Calculated properties

r²SCAN predicts that Cu₂AuTaSe₄ in #111 has a net spin moment of 0.0 Bohr magnetons per atom.